Calculated properties

Crystal, Space group, Case, Theory, Result
Ga2Pd5Sr, Immm, "(100) biaxial strain, ε = +1.2%", hybrid DFT (HSE06), density of states N(E) averaged over approximately EF ± 0.2 eV 0.244 states/eV per atom; E(ε) − E(0) 2.619 meV atom⁻¹; mean in-plane normal stress in the tension-positive convention 1.825 GPa
BaFeHO2, P4/mmm, -, DFT (LDA), density of states N(E) averaged over approximately EF ± 0.2 eV 0.412 states/eV per atom; spin polarization near the Fermi level -44.50 %; maximum local spin moment 2.295 μB